Calculated properties

| Crystal | Functional | Remark | low-frequency dielectric constant |
|---|---|---|---|
| AlSrHfLaOx glass (Al:Sr:Hf:La = 47:19:18:16) | r2SCAN meta-GGA | a learned potential made the glass | 13.949 |